DFT results

compound  case  theory  remark  result
hydroxylated β-Ga2O3(010), with 5.8 terminal OH and 5.8 bridging OH per nm²  surface O atom (bonded to 2 Ga, and to Zr of the adsorbate; 1.6 Å below the adsorbate-free surface's top heavy atom) beside the adsorbed product of the step O-H* + ZrCp(NMe2)3 → O-Zr(C5H5)(NMe2)2* + HNMe2, coverage 0.73 per nm²  PBEsol ΔSCF on r2SCAN+rVV10 geometries  its lab check passed, but had no case like this; the product may have lower forms  O 1s binding energy (referenced to the vacuum level of the adsorbate-free surface, calibrated to one measured line) 535.13 eV; binding energy offset of the oxygen 1s photoemission peak from the substrate's own peak -0.64 eV
Ir(111), with a quarter layer of O in fcc hollows (2×2)  surface O atom (bonded to 2 Ir, and to Ti of the adsorbate; 0.3 Å above the adsorbate-free surface's top heavy atom) beside reacted TiBr4 (split into Br3Ti (on Ir and O) and Br (on Ir)), coverage 0.98 per nm²  PBEsol ΔSCF on r2SCAN+rVV10 geometries  its lab check passed, but had no case like this; other products may be lower  O 1s core-level binding energy (CLBE, Fermi-level reference, aligned to one measured peak) 530.06 eV
clean monoclinic HfO2(-111) slab  O atom (in C11H10Co2O5; bonded to C; one of 3 alike) of the adsorbed product of the step CCTBA → CO* + C11H10Co2O5* (CCTBA dissociates at its Co-C bond), coverage 0.76 per nm²  HSE06 ΔSCF on r2SCAN+rVV10 geometries  its lab check passed, but had no case like this; the product may have lower forms; less sure, as electrons probably drifted into a level that the hole pulls down  O 1s binding energy (referenced to the vacuum level of the adsorbate-free surface, calibrated to one measured line) 538.88 eV; binding energy offset of the oxygen 1s photoemission peak from the substrate's own peak 3.39 eV
Al2O3(0001) (α phase, clean surface)  surface O atom (bonded to 2 Al, and to Si of the adsorbate; 0.2 Å above the adsorbate-free surface's top heavy atom; one of 2 alike) beside the adsorbed product of the step SiCl3* → SiCl2* + Cl* (earlier: Si2Cl6 dissociates at its bond to SiCl3; SiCl3 = trichlorosilyl), coverage 0.73 per nm²  PBEsol ΔSCF on r2SCAN+rVV10 geometries  its lab check passed, but had no case like this; the product may have lower forms  O 1s binding energy (referenced to the vacuum level of the adsorbate-free surface, calibrated to one measured line) 537.24 eV; binding energy offset of the oxygen 1s photoemission peak from the substrate's own peak 1.77 eV
Mo(110) surface with a 1/2 ML (2×1) oxygen overlayer in threefold sites  O atom (in C4H9O; bonded to C, and to 2 Mo of the surface) of reacted Hf(OtBu)4 (split into C12H27HfO3 (on O) and C4H9O (on Mo)), coverage 0.55 per nm²  r2SCAN ΔSCF on r2SCAN+rVV10 geometries  its lab check passed, but had no case like this; other products may be lower  O 1s core-level binding energy (CLBE, Fermi-level reference, aligned to one measured peak) 530.76 eV
hydroxylated anatase TiO2(001) surface (4.7 terminal OH/nm²)  O atom (bonded to O and 3 Ti of the surface) of adsorbed atomic O, coverage 0.78 per nm²  PBEsol ΔSCF on r2SCAN+rVV10 geometries  the real surface's full reconstruction is left out; a bond of the surface opens; less sure, as electrons probably drifted into a level that the hole pulls down  O 1s binding energy (referenced to the vacuum level of the adsorbate-free surface, calibrated to one measured line) 538.45 eV; binding energy offset of the oxygen 1s photoemission peak from the substrate's own peak 2.76 eV
In2O3(111) (bixbyite, hydroxylated, bridging OH: 3.4 nm⁻²)  O atom (in CHO2; bonded to C, and to In of the surface; accepting an H bond from O; one of 2 alike) of reacted HCOOH (split into CHO2 (on In) and H (on O)), coverage 0.56 per nm²  r2SCAN ΔSCF on r2SCAN+rVV10 geometries  other products may be lower  O 1s binding energy (referenced to the vacuum level of the adsorbate-free surface, calibrated to one measured line) 536.58 eV; binding energy offset of the oxygen 1s photoemission peak from the substrate's own peak 2.71 eV; initial-state part of BE(O 1s) − BE(substrate O 1s) 1.25 eV; O 1s core-level shift from the substrate line (final-state part only) 1.46 eV
bare α-quartz SiO2(0001), closed by siloxane bridges  surface O atom (bonded to Si, and to Si of the adsorbate; 0.7 Å above the adsorbate-free surface's top heavy atom) beside the adsorbed product of the step SiMe3(NMe2) → SiMe3* + NMe2*, coverage 0.70 per nm²  r2SCAN ΔSCF on r2SCAN+rVV10 geometries  its lab check passed, but had no case like this; the product may have lower forms  O 1s binding energy (referenced to the vacuum level of the adsorbate-free surface, calibrated to one measured line) 537.42 eV; binding energy offset of the oxygen 1s photoemission peak from the substrate's own peak -0.89 eV; initial-state part of BE(O 1s) − BE(substrate O 1s) -0.81 eV; O 1s core-level shift from the substrate line (final-state part only) -0.08 eV
ZrO2(-111) (monoclinic, hydroxylated, bridging OH at 4.5 nm⁻²)  surface O atom (bonded to 3 Zr, and to Mo of the adsorbate; 0.7 Å below the adsorbate-free surface's top heavy atom) beside intact adsorbed MoOCl4, coverage 0.75 per nm²  r2SCAN ΔSCF on r2SCAN+rVV10 geometries  its lab check passed, but had no case like this; a bond of the surface opens  O 1s binding energy (referenced to the vacuum level of the adsorbate-free surface, calibrated to one measured line) 535.05 eV; binding energy offset of the oxygen 1s photoemission peak from the substrate's own peak 0.39 eV; initial-state part of BE(O 1s) − BE(substrate O 1s) 0.69 eV; O 1s core-level shift from the substrate line (final-state part only) -0.30 eV
AlN(10-10) with one OH on each surface Al atom and one H on each surface N atom  surface O atom (bonded to Al, and to Si of the adsorbate; level with the adsorbate-free surface's top heavy atom) beside the adsorbed product of the step O-H* + Si2Cl6 → O-Si(SiCl3)Cl2* + HCl (SiCl3 = trichlorosilyl), coverage 1.08 per nm²  PBEsol ΔSCF on r2SCAN+rVV10 geometries  its lab check passed, but had no case like this; the surface is metastable, as it has a lower form; the product may have lower forms  O 1s binding energy (referenced to the vacuum level of the adsorbate-free surface, calibrated to one measured line) 536.37 eV
clean hexagonal La2O3(0001)  O atom (bonded to H and C, and to La of the surface) of intact adsorbed acetic acid, coverage 0.83 per nm²  r2SCAN ΔSCF on r2SCAN+rVV10 geometries  its lab check passed, but had no case like this; at best metastable, as a reacted form is lower; a little less sure, as it converged slowly  O 1s binding energy (referenced to the vacuum level of the adsorbate-free surface, calibrated to one measured line) 536.95 eV
hydroxylated wurtzite-phase ZnO(10-10) carrying 3.0 terminal and 3.0 bridging OH with 3.0 co-adsorbed H2O per nm²  surface O atom (bonded to H and Zn, and to Hf of the adsorbate; donating an H bond to O; 0.1 Å below the adsorbate-free surface's top heavy atom) beside the adsorbed product of the step O-H* + Hf(NMe2)4 → O-Hf(NMe2)3* + HNMe2, coverage 0.75 per nm²  r2SCAN ΔSCF on r2SCAN+rVV10 geometries  its lab check passed, but had no case like this; the product may have lower forms  O 1s binding energy (referenced to the vacuum level of the adsorbate-free surface, calibrated to one measured line) 535.50 eV; binding energy offset of the oxygen 1s photoemission peak from the substrate's own peak 0.55 eV; initial-state part of BE(O 1s) − BE(substrate O 1s) -0.37 eV; O 1s core-level shift from the substrate line (final-state part only) 0.92 eV
Si0.5Ge0.5(100)-p(2×2) (clean, asymmetric-dimer model)  O atom (bonded to 2 Si of the surface; one of 3 alike) of reacted O3 (split into 3 × O (on Si)), coverage 0.82 per nm²  HSE06 ΔSCF on r2SCAN+rVV10 geometries  one random arrangement of the alloy; other products may be lower  O 1s binding energy (referenced to the vacuum level of the adsorbate-free surface, calibrated to one measured line) 535.94 eV
bare, distorted (100) surface of cubic TaN  O atom (bonded to C, and to Ta of the surface) of intact adsorbed acetone, coverage 0.65 per nm²  r2SCAN ΔSCF on r2SCAN+rVV10 geometries  its lab check passed, but had no case like this; the thin slab distorts; the surface is metastable, as it has a lower form; the slab is probably too thin, so it may be 0.4 eV off  O 1s core-level binding energy (CLBE, Fermi-level reference, aligned to one measured peak) 530.66 eV
bare TiSi2 (001) substrate (C54 phase)  O atom (bonded to C; one of 2 alike) of intact adsorbed dicobalt hexacarbonyl tert-butylacetylene, coverage 0.64 per nm²  PBEsol ΔSCF on r2SCAN+rVV10 geometries  its lab check passed, but had no case like this; the thin slab distorts; the surface is metastable, as it has a lower form; partly dissociated, with a bond stretched by over 18%; a charge-transfer final state, so the main line may lie higher  O 1s core-level binding energy (CLBE, Fermi-level reference, aligned to one measured peak) 532.81 eV
bare GaN(10-10)  O atom (in C5HF6O2; bonded to C, and to Ga of the surface; O-C 1.38 Å, O-surface Ga 1.89 Å) of reacted hexafluoroacetylacetone (enol) (split into C5HF6O2 (on Ga and N) and H (on N)), coverage 1.01 per nm²  HSE06 ΔSCF on r2SCAN+rVV10 geometries  its lab check passed, but had no case like this; other products may be lower  O 1s binding energy (referenced to the vacuum level of the adsorbate-free surface, calibrated to one measured line) 535.69 eV
Y2O3(111) (bixbyite, clean surface)  surface O atom (bonded to 3 Y, and to C of the adsorbate; 0.3 Å below the adsorbate-free surface's top heavy atom) beside intact adsorbed HCOOH, coverage 0.52 per nm²  r2SCAN ΔSCF on r2SCAN+rVV10 geometries  its lab check passed, but had no case like this; at best metastable, as a reacted form is lower  O 1s binding energy (referenced to the vacuum level of the adsorbate-free surface, calibrated to one measured line) 535.77 eV; binding energy offset of the oxygen 1s photoemission peak from the substrate's own peak 1.96 eV; initial-state part of BE(O 1s) − BE(substrate O 1s) 1.02 eV; O 1s core-level shift from the substrate line (final-state part only) 0.94 eV
bare β-Si3N4 (10-10) surface  O atom (bonded to O, and to Si of the surface; one of 2 alike) of intact adsorbed O3, coverage 0.76 per nm²  r2SCAN ΔSCF on r2SCAN+rVV10 geometries  its lab check passed, but had no case like this; a bond of the surface opens; less sure, as electrons probably drifted into a level that the hole pulls down  O 1s binding energy (referenced to the vacuum level of the adsorbate-free surface, calibrated to one measured line) 538.28 eV
amorphous Ta2O5 with 4.7 OH groups/nm²  surface O atom (bonded to 2 Ta; 1.9 Å below the adsorbate-free surface's top heavy atom) beside the adsorbed product of the step O-H* + TaCl5 → O-TaCl4* + HCl, coverage 0.79 per nm²  PBEsol ΔSCF on r2SCAN+rVV10 geometries  its lab check passed, but had no case like this; one small patch, and a learned potential made the glass; the surface is metastable, as it has a lower form; the product may have lower forms  O 1s binding energy (referenced to the vacuum level of the adsorbate-free surface, calibrated to one measured line) 534.75 eV; binding energy offset of the oxygen 1s photoemission peak from the substrate's own peak -0.59 eV
W(001)/orthorhombic Hf0.5Zr0.5O2/W(001) stack with 6.0 extra O atoms per nm²  O atom (bonded to 2 W at 2.02 to 2.12 Å, 1 Zr at 2.17 Å and 1 La at 2.49 Å; bonded to the added La; 1.4 Å outside the electrode's outer plane that the polarization points towards) at La on Zr's site (2.7 Å into the orthorhombic Hf0.5Zr0.5O2 from the electrode's outer plane that the polarization points towards) in a stack  r2SCAN ΔSCF  atoms' shifts narrowly missed their lab check; one small model of the interface; the stack has a lower, rebuilt form; includes a wider rearrangement of the stack; the oxide's binding energies are probably too high  O 1s XPS peak position in binding energy (E_F = 0, calibrated to one measured peak) 530.54 eV
amorphous InGaZnO4 with 6.9 OH groups/nm²  surface O atom (bonded to Ga, Zn and In, and to Hf of the adsorbate; 1.9 Å below the adsorbate-free surface's top heavy atom) beside the adsorbed product of the step O-HfCl3* + H2O → O-HfCl2(OH)* + HCl (earlier: HfCl4 binds at O-H and loses Cl as HCl), coverage 0.86 per nm²  PBEsol ΔSCF on r2SCAN+rVV10 geometries  its lab check passed, but had no case like this; one small patch, and a learned potential made the glass; the surface is metastable, as it has a lower form; the product may have lower forms  O 1s binding energy (referenced to the vacuum level of the adsorbate-free surface, calibrated to one measured line) 534.96 eV; binding energy offset of the oxygen 1s photoemission peak from the substrate's own peak 0.31 eV
amorphous SiO2 film with TaN(001) top and bottom electrodes and 4.0 × 10¹⁴ cm⁻² of extra oxygen  added O atom (bonded to 4 Ta at 2.04 to 2.10 Å; 3.3 Å into the electrode from the electrode's outer plane) at interstitial O (3.3 Å into the electrode from the electrode's outer plane) in a stack  r2SCAN ΔSCF  atoms' shifts narrowly missed their lab check; one small model of the interface; includes a wider rearrangement of the stack  O 1s XPS peak position in binding energy (E_F = 0, calibrated to one measured peak) 531.19 eV
amorphous Si2N2O with surface densities of 1.7 NH2, 3.4 OH and 3.4 NH per nm²  O atom (in O2; bonded to O, and to Si of the surface) of reacted O3 (split into O2 (on Si) and H2NO (with NH2 from the slab, with no bond to the surface)), coverage 0.85 per nm²  HSE06 ΔSCF on r2SCAN+rVV10 geometries  its lab check passed, but had no case like this; one small patch, and a learned potential made the glass; the surface is metastable, as it has a lower form; other products may be lower  O 1s binding energy (referenced to the vacuum level of the adsorbate-free surface, calibrated to one measured line) 537.94 eV; binding energy offset of the oxygen 1s photoemission peak from the substrate's own peak 1.63 eV